First-principles data

DFT-r2SCAN predicts that Au4Cs5Br (Immm, orthorhombic) has an a-axis hole effective mass of 0.77 m_0, an effective hole mass parallel to b of 0.82 m_0 and an effective hole mass along the crystallographic c axis of 5.3 m_0.
DFT-r2SCAN predicts that Sn4Mn4Nd3 (Immm, orthorhombic) has a stiffness matrix element C44 of 35.8 GPa, a stiffness matrix element C55 of 47.8 GPa and a stiffness matrix element C66 of 62.3 GPa.
DFT-HSE06 predicts that PaCaLiS4 (Imma, orthorhombic) has a theoretical minimum direct band gap of 2.82 eV, a theoretical band gap with SOC of 2.66 eV and a theoretical SOC-corrected minimum direct gap of 2.66 eV.
DFT-r2SCAN predicts that Pt2CoTi3 (P4/mmm, tetragonal) has a bulk modulus of 153 GPa.